Calculated properties

With revPBE, we obtain for AlCdS2F in P4/mmm a computed band-gap energy of 0.0 eV.
Experimentally, ZrO2 (phase not stated) has a bulk modulus of 212 GPa. With SevenNet-l3i5 (machine-learned potential), we obtain for t-zirconia a compression modulus of 159 GPa.
Calculations on PbSnGe2 in Cm with DFT (r2SCAN) yield an avg. NN distance at the Pb site (4 neighbors) of 2.723 angstrom.
Calculations on CaBaSi4 in C2221 (under biaxial strain of +2.25% in the (010) plane) with DFT (PBEsol) yield a longest Ba–neighbour distance in the first coordination sphere of 4.067 angstrom and a strain along the (010) plane normal of -1.139 %.
With DFT (PBE), we obtain for Co8MoNb2Ti in P-4m2 (under biaxial strain of +1% in the (100) plane) a cell volume per atom of 13 Å3/atom.
With DFT (PBEsol), we obtain for Ni2CoFe in Pmm2 (under biaxial strain of +2.4% in the (100) plane) a longest Ni–neighbour distance in the first coordination sphere of 2.551 angstrom and a strain along the (100) plane normal of -2.906 %.
With DFT (PBEsol), we obtain for VTaS5 in I4mm a DOS within ~0.2 eV of EF of 0.572 states/eV per atom.
With PET-OMat-S (machine-learned potential), we obtain for Sr2MgWO6 in I4/m (+2% biaxial strain in the (001) plane, other dimensions held) a lowest zone-center optical phonon frequency (negative if imaginary) of -50.68 cm⁻¹.